Computed values

| formula | functional | remark | result |
|---|---|---|---|
| isolated Mn adatom on the bare RuAl(110) surface | transition-state theory on rev-vdW-DF2 | the same calculation in r2SCAN+rVV10 missed its lab check on barriers | hopping rate per path in the easiest direction at 25 °C 8.0 s⁻¹; hopping rate per path in the easiest direction at 100 °C 1900 s⁻¹; hopping rate per path in the easiest direction at 250 °C 980000 s⁻¹; hopping rate per path in the easiest direction at 400 °C 3.1e+07 s⁻¹ |
| isolated platinum adatom on the (111) surface of nickel subjected to 1.5% tensile biaxial strain | transition-state theory on r2SCAN+rVV10 with RPBE's prefactor | not checked against measurements; the adatom is metastable, as it's lower once it enters or rearranges the surface | hopping rate per path in the easiest direction at 25 °C 1.3e+10 s⁻¹; hopping rate per path in the easiest direction at 100 °C 3.4e+10 s⁻¹ |
| a single Au adatom on monolayer h-BN under 3% of biaxial tension | transition-state theory on HSE06//r2SCAN+rVV10 | the same calculation in r2SCAN+rVV10 missed its lab check on barriers; the prefactor is assumed, and may be tenfold off; only a scale, as the barrier is under 3 kT | hopping rate per path in the easiest direction at 25 °C 2.9e+12 s⁻¹; hopping rate per path in the easiest direction at 100 °C 4.2e+12 s⁻¹; hopping rate per path in the easiest direction at 250 °C 7e+12 s⁻¹; hopping rate per path in the easiest direction at 400 °C 9.9e+12 s⁻¹ |
| lone Mo adatom on the Si-alloyed Al(111) surface, with Si in 25% of top-layer sites | transition-state theory on PBEsol with r2SCAN+rVV10's prefactor | not checked against measurements; the adatom is metastable, as it's lower once it enters or rearranges the surface; the added element's arrangement is assumed | hopping rate per path in the easiest direction at 25 °C 3.5e-09 s⁻¹; hopping rate per path in the easiest direction at 100 °C 7.2e-05 s⁻¹; hopping rate per path in the easiest direction at 250 °C 5.9 s⁻¹; hopping rate per path in the easiest direction at 400 °C 3100 s⁻¹ |
| single Na atom adsorbed on W(100) | transition-state theory on r2SCAN+rVV10 | this method missed its lab check on barriers; the slab's magnetism may be an artefact; only a scale, as the barrier is under 3 kT | hopping rate per path in the easiest direction at 250 °C 1.2e+11 s⁻¹; hopping rate per path in the easiest direction at 400 °C 2.2e+11 s⁻¹ |
| a single Ni adatom on Ir(111) under 3% of biaxial tension | transition-state theory on PBEsol with r2SCAN+rVV10's prefactor | not checked against measurements | hopping rate per path in the easiest direction at 25 °C 2.1e+06 s⁻¹; hopping rate per path in the easiest direction at 100 °C 3.8e+07 s⁻¹; hopping rate per path in the easiest direction at 250 °C 1e+09 s⁻¹; hopping rate per path in the easiest direction at 400 °C 6.5e+09 s⁻¹ |